| Crystal | Symmetry | Case | Theory | Remark | Result |
|---|---|---|---|---|---|
| gaseous HNSi | - | name: iminosilylene | binary-encounter-Bethe (BEB) theory on Hartree-Fock orbitals with an ωB97M-V threshold | not checked against measurements | electron-impact total ionization cross section (TICS) at 12 eV 0.478 Å²; electron-impact total ionization cross section (TICS) at 15 eV 1.58 Å²; electron-impact total ionization cross section (TICS) at 20 eV 3.01 Å²; electron-impact total ionization cross section (TICS) at 30 eV 4.72 Å²; electron-impact total ionization cross section (TICS) at 50 eV 5.85 Å²; electron-impact total ionization cross section (TICS) at 70 eV 5.93 Å² |
| wurtzite GaN with Zn on 33.3% of the cation sites and Ta on 16.7% of the cation sites | - | stress-free, one quasi-random Ga24Zn16Ta8N48 cell, single domain | r²SCAN+rVV10 | not checked against measurements | piezoelectric stress constant e33 1.41 C/m2; piezoelectric stress constant e31 -0.42 C/m2; piezoelectric stress constant e15 -0.19 C/m2; thin-film piezoelectric stress constant e31,f (clamped) -1.02 C/m2 |
| monoclinic HfO2 | P21/c | interstitial iron, charge +2, spin 2, about Ci symmetry, nucleus: O with 4 Hf at 2.17 to 2.28 Å, 2.57 Å from the atom with the most spin, mean of 2 alike | DD-PBE0 on HSE06 geometries | the sign means little, as η is near 1 | nuclear quadrupole coupling constant of ¹⁷O 1.41 MHz |
| gas-phase electron-impact dissociative ionization e + CHF2CHF2 → CHF2CHF⁺ + F + 2e | - | parent molecule: 1,1,2,2-tetrafluoroethane | CCSD(T)//ωB97X-D3(BJ) | - | thermochemical threshold E_th(0 K) 14.35 eV |
| second intermediate in the aqueous cleavage of the Si-Si bond of SiH(GeH3)2-SiH3 (a cluster model of SiGe) by OH⁻ | - | 3 further explicit waters, etchant at 1 mol/L, associative path; at this point: with the bond broken and a new group on the center | B3LYP-D4/C-PCM | - | Si-Si bond distance (bond to the leaving group) 4.072 angstrom; interatomic distance between Si and O in the new bond 1.669 angstrom; entering group–reaction centre–leaving group bond angle 47 deg |
| amorphous InGaZnO4 quenched at 3 K/ps | - | O atom (bonded to 2 In, 1 Ga and 1 Zn; 3.26 Å from the defect) at an O vacancy (charge 0; the missing O was bonded to 1 In, 1 Ga and 2 Zn; nearest metals In at 1.5 Å, Ga at 1.8 Å, Zn at 2.2 Å, Zn at 2.7 Å and Ga at 3.5 Å) | LAK on r²SCAN geometries | such values missed their lab check; a learned potential made the glass; includes a lasting rearrangement of the glass | C_Q(¹⁷O) 1.39 MHz |
| the gas-phase dissociative ionization e⁻ + GaOBr → GaBr + O⁺ + 2 e⁻ | - | - | B2GP-PLYP-D3(BJ)//ωB97X-D3(BJ) | not checked against measurements | thermochemical threshold E_th(0 K) 16.84 eV |
| reaction Ir(acac)3(g) + Al(C2H5)3(g) → IrAl(s) + 3 CH2CCHCCH(g) + 3 C2H4(g) + 6 H2O(g) | - | acac: acetylacetonate | RPBE//rev-vdW-DF2 | this method missed its lab check, putting depositions too far uphill | reaction energy from total electronic energies 9.20 eV; Δ_rG at 200 °C, p_i = 1 bar for every gas 0.53 eV; Δ_rG at 300 °C, p_i = 1 bar for every gas -1.11 eV; Δ_rG at 400 °C, p_i = 1 bar for every gas -2.73 eV |